With r²SCAN, we obtain for SrBiMnFeO<sub>6</sub> in R3 a net magnetization after relaxing the spin orientations of 0.00 T and an energy gain of the most stable spin configuration, collinear or otherwise, over ferromagnetic alignment of 4 meV per magnetic atom.
Calculations on D019 Mn<sub>3</sub>Ge with r²SCAN yield a net magnetization after relaxing the spin orientations of 0.00 T and an energy gain of the most stable spin configuration, collinear or otherwise, over ferromagnetic alignment of 201 meV per magnetic atom.